Simulation summary

r²SCAN gives a (100)-oriented surface of CuSr2O2ClI (space group I4mm) (5.9 Å thin film) a computed band gap of 0.00 eV.
HSE06@PBE gives a (010)-oriented surface of orthorhombic KCNS (13.1 Å thin film) a computed band gap of 5.29 eV.